Simulation summary

monoclinic Na2PdO3 (C2/m) by r2SCAN -> r2SCAN anisotropy ratio (max/min) of the lattice thermal conductivity κL at 300 K 2.2, κ_lat along the lowest-conductivity axis (T = 300 K, r²SCAN) 6.66 W/(m K), average frequency-normalised phonon linewidth at 300 K (Boltzmann transport, r2SCAN) 1.1 %, lattice thermal conductivity along the most conductive direction at 300 K (BTE, r2SCAN) 14.82 W/(m K), κ-weighted median phonon MFP (r2SCAN, BTE, 300 K) 33.3 nm, mean κ_lat at 300 K with no phonon–isotope scattering (r2SCAN phonon BTE) 11.47 W/(m K)